First-principles data

When B1 Cu2 Pd6 (P-3m1) is calculated with r2SCAN, the bulk modulus B_0 is 169 GPa. When Hg1 N1 Y3 (Pm-3m) is calculated with r2SCAN, the bulk modulus B_0 is 94 GPa. We ran r²SCAN+rVV10 on Co2 Na2 Ni5 O14 (P-3) and found that its bulk modulus B_0 is 88 GPa. When Au2In (Pnma) (no spin) is calculated with r2SCAN, the bulk modulus B_0 is 83 GPa. We ran r2SCAN on TaBeP (Pnma) and found that its bulk modulus B_0 is 192 GPa. We ran PBE on ZrOsP (Pnma) and found that its bulk modulus B_0 is 228 GPa. We ran r2SCAN on Eu1 Ni1 Si1 (I41md) and found that its bulk modulus B_0 is 84 GPa. When Ni4 Si2 Y1 (P42/mnm) (spin-unpolarized) is calculated with r2SCAN, the bulk modulus B_0 is 167 GPa. When Cl1 Cs1 F2 (R-3m) is calculated with r²SCAN+rVV10, the bulk modulus B_0 is 25 GPa. When Ge2 Ho1 Ru4 V2 (P4/mmm) is calculated with PBE, the bulk modulus B_0 is 172 GPa. When Be1 Li6 N4 Si1 (I-4) is calculated with r2SCAN, the bulk modulus B_0 is 120 GPa. When Ga1 Ni1 Ti1 (P-62m) (spin-unpolarized) is calculated with r2SCAN, the bulk modulus B_0 is 162 GPa. We ran PBE on C1 Fe2 Nd1 Si1 (Cmcm) and found that its bulk modulus B_0 is 150 GPa. We ran r²SCAN+rVV10 on Cu5ScSe4 (I-4) and found that its bulk modulus B_0 is 70 GPa. We ran PBE on pyrite-type NiS2 (Pa-3) and found that its bulk modulus B_0 is 105 GPa. When it is measured, the bulk modulus is 109 GPa (vaesite, linear P-V fit to 4 GPa, static compression). We ran r2SCAN on Ca1 Tl1 Y1 (P63/mmc) and found that its bulk modulus B_0 is 46 GPa. When H1 O2 V1 (Pca21) is calculated with r²SCAN+rVV10, the bulk modulus B_0 is 168 GPa. We ran r2SCAN on B4 Os2 Re5 (R-3m) and found that its bulk modulus B_0 is 377 GPa. We ran PBE on Be3N2 (P63/mmc) and found that its bulk modulus B_0 is 212 GPa. We ran r2SCAN on Ag1 Au1 La1 (Pnma) and found that its bulk modulus B_0 is 77 GPa. When Cd2 Cs3 Hg1 P3 (Pmmn) is calculated with r²SCAN+rVV10, the bulk modulus B_0 is 28 GPa. We ran r2SCAN on B3 Cr1 Sc1 (Cmcm) (spin-unpolarized) and found that its bulk modulus B_0 is 235 GPa. When Eu1 Ge2 Ru2 (Fddd) is calculated with r2SCAN, the bulk modulus B_0 is 107 GPa. When GdIrIn (P-62m) is calculated with r2SCAN, the bulk modulus B_0 is 116 GPa.